r2SCAN meta-GGA gives Ni<sub>2</sub>RhIr<sub>2</sub> (#12) a mean Bader basin volume (Ni) of 9.9 Å³, a mean Bader basin volume (Rh) of 13.4 Å³ and a mean Bader basin volume (Ir) of 15.2 Å³.